First-principles data

zinc-blende GaAs in F-43m, O on As's site next to a vacancy of Ga, charge -1, spin 1/2, about Cs symmetry, nucleus: Ga with 4 As at 2.44 to 2.47 Å, 2.44 Å from the atom with the most spin, mean of 2 alike / HSE06 (remark: the isotropic part lacks core polarization) / ⁶⁹Ga principal hyperfine coupling constant (smallest in magnitude) -30.9 MHz / ⁶⁹Ga A-tensor eigenvalue of intermediate magnitude -35.4 MHz / largest-magnitude principal value of the ⁶⁹Ga hyperfine tensor -37.4 MHz
gas-phase protolysis Ru(C2H5)Cp(CO)2 + HI → RuCpI(CO)2 + C2H6 / r2SCAN-D4//ωB97X-D3(BJ) (remark: the same calculation in ωB97M-V missed its lab check on activation energies) / enthalpy of activation at 298 K (singlet pathway, from separated reactants) 53.3 kJ/mol